crystal & case & method & remark & outward kinetic energy left to the WCl once it has escaped (estimated after a recoil of 12.68 eV) [eV] & outward kinetic energy left to the WCl once it has escaped (estimated after a recoil of 13.38 eV) [eV] & outward kinetic energy left to the WCl once it has escaped (estimated after a recoil of 14.81 eV) [eV] \\
\hline
tungsten (110) (clean starting surface, added chlorine coverage 7.1 nm⁻²) & recoil ejection of WCl from the surface, collective kick of the WCl unit (shared ligands in) along the surface normal, outward, 10 W–W, 1 W–Cl and 2 Cl–W bonds to the surface, W at −1.93 Å relative to the highest atom, 0.85 nm² cell, 0 K & r2SCAN molecular dynamics & not checked against measurements & 0.12 & 0.78 & 2.27 \\